Simulation summary

crystal  space group  method  result
koutekite (Cu₅As₂)  -  DFT-r2SCAN  avg. Bader vol. (Cu) 11.7 Å^3; avg. Bader vol. (As) 17.8 Å^3
orthorhombic Ba₃Mg₉Zn₂ intermetallic  Immm  DFT-r2SCAN  avg. Bader vol. (Ba) 33.1 Å^3; avg. Bader vol. (Mg) 24.1 Å^3; avg. Bader vol. (Zn) 51.4 Å^3
tetragonal niobium palladium telluride Nb₂Pd₉Te  P4/mmm  DFT-r2SCAN  avg. Bader vol. (Nb) 12.7 Å^3; avg. Bader vol. (Pd) 16.1 Å^3; avg. Bader vol. (Te) 21.3 Å^3
monoclinic copper palladium oxide CuPd₃O₈  C2/m  r²SCAN+rVV10  avg. Bader vol. (Cu) 7.6 Å^3; avg. Bader vol. (Pd) 11.1 Å^3; avg. Bader vol. (O) 11.5 Å^3
monoclinic cesium copper thorium selenide Cs₂Cu₂ThSe₄  C2/m  r²SCAN+rVV10  avg. Bader vol. (Cs) 36.3 Å^3; avg. Bader vol. (Cu) 14.8 Å^3; avg. Bader vol. (Th) 21.5 Å^3; avg. Bader vol. (Se) 32.6 Å^3
monoclinic CuAu₃Zn₆ intermetallic  P2₁/m  DFT-r2SCAN  avg. Bader vol. (Cu) 12.9 Å^3; avg. Bader vol. (Au) 20.1 Å^3; avg. Bader vol. (Zn) 12.3 Å^3
Y2NiIrGa4  Amm2  DFT-r2SCAN  avg. Bader vol. (Y) 15.3 Å^3; avg. Bader vol. (Ni) 16.5 Å^3; avg. Bader vol. (Ir) 24.2 Å^3; avg. Bader vol. (Ga) 17.7 Å^3
orthorhombic CsNaNbOF₅  Pbcn  DFT-r2SCAN  avg. Bader vol. (Cs) 35.3 Å^3; avg. Bader vol. (Na) 8.2 Å^3; avg. Bader vol. (Nb) 9.0 Å^3; avg. Bader vol. (O) 18.9 Å^3; avg. Bader vol. (F) 16.5 Å^3
tetragonal yttrium nickel zinc silicide Y₂Ni₃ZnSi₄  P-4m2  DFT-r2SCAN  avg. Bader vol. (Y) 14.4 Å^3; avg. Bader vol. (Ni) 15.0 Å^3; avg. Bader vol. (Zn) 13.8 Å^3; avg. Bader vol. (Si) 15.9 Å^3
tetragonal MnPd₇As₂Te₂  I4/mmm  DFT-r2SCAN  avg. Bader vol. (Mn) 11.1 Å^3; avg. Bader vol. (Pd) 17.6 Å^3; avg. Bader vol. (As) 19.5 Å^3; avg. Bader vol. (Te) 26.7 Å^3
ilmenite-type CaSnO₃  -  DFT-r2SCAN  avg. Bader vol. (Ca) 11.9 Å^3; avg. Bader vol. (Sn) 10.3 Å^3; avg. Bader vol. (O) 14.9 Å^3
monoclinic strontium gold gallium nitride Sr₂AuGaN  P2₁/m  DFT-r2SCAN  avg. Bader vol. (Sr) 19.8 Å^3; avg. Bader vol. (Au) 38.4 Å^3; avg. Bader vol. (Ga) 20.1 Å^3; avg. Bader vol. (N) 19.8 Å^3